At the HSE06 with spin-orbit coupling where it matters, at 300 K level, SrSi4O9 (space group P-6c2) shows an n-type DOS effective mass md* at the HSE06 level of 0.53 mₑ.